Calculated properties

crystal; space group; case; method; remark; result
α-quartz silica; P3₂21; oxygen–silicon divacancy (V_{O}–V_{Si}), net spin 0 μB at charge +2 and 1 μB at charge +1, in a metastable form at charge +2; DD-r2SCAN; "a lower electronic state was found; it has rearranged away from the named sites; one charge is never the lowest (negative U); an unsure charge correction"; "mass-weighted displacement ΔQ between the charge states (+2/+1) 19.31 amu^½ Å; largest displacement of an atom between the charge states (+2/+1) 1.38 Å"
amorphous indium gallium zinc oxide with an atomic ratio of In:Ga:Zn = 5:1:3; -; "O atom (bonded to 2 In and 2 Zn; 3.20 Å from the defect) at interstitial H (charge -1; as a hydroxyl; nearest metals Zn at 2.6 Å, In at 2.6 Å, Zn at 3.0 Å, In at 3.0 Å and In at 3.2 Å)"; HSE06 on r2SCAN geometries; "such values missed their lab check; a learned potential made the glass; it may ionize in a larger cell; metals trap two of the electrons, and in HSE06 such forms are almost never as stable as charge +1; includes a lasting rearrangement of the glass"; quadrupole coupling C_Q of ¹⁷O 1.98 MHz
wurtzite GaN with Sc on 8.33% of the cation sites; -; (0001) film at -3% biaxial strain, one quasi-random Ga44Sc4N48 cell, uniform polarization reversal through the layered hexagonal structure; r2SCAN meta-GGA; -; spontaneous polarization (half the charge switched along c) 142.7 μC/cm²
gaseous [Zn(NEtMe)2]2; -; -; PBE0-D3(BJ); -; "shortest Zn-N distance (centre to ligand) 1.831 Å; longest Zn-N distance (centre to ligand) 2.048 Å; intrinsic atomic orbital charge on the central Zn 1.37 e; Bader charge on the central Zn 1.10 e; distance between the two central atoms 2.804 Å"
dissociative attachment of a free electron to TaOF₂ (gas phase, products TaOF⁻ and F); -; -; CCSD(T)//ωB97X-D3(BJ); not checked against measurements; thermochemical threshold energy at 0 K 4.95 eV
RhCl(CO)₂* + H* → Rh(CO)₂* + HCl* over Rh(111) at an H precoverage of 6.0 per nm²; -; 1.01 nm² cell; r2SCAN+rVV10//rev-vdW-DF2; "the same calculation in rev-vdW-DF2 missed its lab check on clean surfaces' barriers; only an estimate, as no saddle converged; the slab's lower magnetic state isn't used"; activation barrier from the separately adsorbed reactants 1.96 eV
amorphous InGaZnO4 of low density (4.75 g/cm³); -; "O atom (bonded to 2 In and 2 Zn; 2.59 Å from the defect) at an O vacancy (charge 0; the missing O was bonded to 1 In and 3 Zn; nearest metals Zn at 1.6 Å, In at 1.6 Å, Zn at 2.3 Å, Zn at 3.0 Å and Zn at 3.1 Å)"; r2SCAN meta-GGA; "not checked against measurements; a learned potential made the glass; includes a lasting rearrangement of the glass; with the core hole its sign may differ"; "initial-state O 1s binding-energy shift (relative to its element's mean in the defect-free film) -0.24 eV; initial-state O 1s binding-energy shift (relative to the same atom without the defect) -0.03 eV"
aluminum-doped Hf₀.₅Zr₀.₅O₂ in the polar Pca2_1 phase, Al on 6.25% of cation sites with compensating V_O on 1.56% of O sites; -; (001) film at +2% biaxial strain, one quasi-random Hf15Zr15Al2O63 cell, single domain, axis 1 the long one and 3 along the polarization as counted from fluorite; r2SCAN+rVV10; not checked against measurements; "piezoelectric constant e33 -1.81 C/m²; piezoelectric constant e31 -2.78 C/m²; piezoelectric constant e32 -1.77 C/m²; piezoelectric constant e15 -0.58 C/m²; piezoelectric constant e24 0.74 C/m²"
gas-phase reaction GaMe2(NHMe) → GaHMe2 + HN=CH2; -; -; ωB97M(2)//PBE0-D3(BJ); not checked against measurements; reaction enthalpy at 298 K 158.9 kJ/mol
4H-silicon carbide; P6₃mc; H–N defect pair (Hᵢ–Nᵢ), 4H polytype, charge +1, spin 1/2, about Cs symmetry, nucleus: N with 1 C at 1.35 Å and 2 Si at 1.75 to 1.77 Å, part of the defect and with the most spin; HSE06 hybrid DFT; -; "principal ¹⁴N hyperfine value (smallest in size) -6.08 MHz; principal ¹⁴N hyperfine value (middle in size) -6.31 MHz; principal ¹⁴N hyperfine value (largest in size) 69.4 MHz; core-polarization part of the isotropic ¹⁴N hyperfine coupling -25.2 MHz"
aqueous conversion of [Zr(C3H6NO2)(OH)3(H2O)] (distorted octahedral, singlet, ligand bound by 1 amine N and 1 carboxyl O) to [Zr(C3H6NO2)(OH)3(H2O)2] (pentagonal bipyramidal, singlet, ligand bound by 1 amine N and 1 carboxyl O); -; "balanced by liquid water; ligand, in any protonation state: L-alaninate"; ωB97M-V/SMD//B3LYP-D4 with no outer waters; not checked against measurements; standard Gibbs energy change at 25 °C 22.2 kJ/mol
CH₃CHCH(ads) → CH₂CHCH(ads) + H(ads) on Si-terminated C54-phase TiSi₂(111); -; -; harmonic transition-state theory on rev-vdW-DF2; this method missed its lab check on barriers; "log10 of the forward rate constant in s⁻¹ (200 °C) 0.6; log10 of the forward rate constant in s⁻¹ (300 °C) 2.7; log10 of the forward rate constant in s⁻¹ (400 °C) 4.2; log10 of the backward rate constant in s⁻¹ (300 °C, per site at unit coverages) 3.6"
hydrogen interstitial (H_i) in a-In-Ga-Zn-O with In:Ga:Zn = 2:2:1; -; charge -1, with H bonded to In at 1.80 Å, In at 1.85 Å, Zn at 2.21 Å, and 2.49 Å from the nearest O; r2SCAN meta-GGA; "a learned potential made the glass; this method's wavenumbers just missed their lab check"; "highest harmonic wavenumber of H 1886 cm-1; Bader charge of H -0.45 e"
the gas-phase dissociative electron attachment e⁻ + AlH2(SH) → AlH(SH)⁻ + H; -; -; PBE0-D3(BJ)//ωB97X-D3(BJ); not checked against measurements; thermochemical threshold energy at 0 K 1.91 eV
the gas-phase reaction AlEt2Cl + HF → AlEtFCl + C2H6; -; -; CCSD(T)//PBE0-D3(BJ); -; reaction enthalpy at 298 K -192.0 kJ/mol
amorphous In-Ga-Zn oxide (In:Ga:Zn = 2:1:1); -; "O atom (bonded to 2 In and 1 Zn; 3.81 Å from the defect) at interstitial H (charge -1; as a hydroxyl; nearest metals Ga at 2.4 Å, Zn at 2.6 Å, Ga at 2.6 Å, Ga at 2.6 Å and In at 2.9 Å)"; LAK on r2SCAN geometries; "such values missed their lab check; a learned potential made the glass; the structure isn't a minimum in HSE06; metals trap two of the electrons, and in HSE06 such forms are almost never as stable as charge +1; includes a lasting rearrangement of the glass"; quadrupole coupling C_Q of ¹⁷O 4.82 MHz